Computed values

PbNaRbSe2 in C2/m by r²SCAN+rVV10 -> energy above hull (E_hull) 87 meV atom⁻¹, E_coh 3.06 eV per atom, ρ_calc 4.39 g/cm³, ΔHf (incl. SOC) -0.932 eV per atom